Crystal	Space group	Theory	Remark	Energy of mixing from CaSiO3 and CaGeO3 in the Pm-3m structure [meV/atom]
ordered CaSi$_{0.5}$Ge$_{0.5}$O$_3$	Fm$\bar{3}$m	WC	doubtful: it includes the strain energy of another functional's geometry	1.822